Formula; Space group; Functional; Density of states within about 0.2 eV of the Fermi level [states/eV per atom]
Sc4GaC2Sb; No. 187; r²SCAN+rVV10; 0.244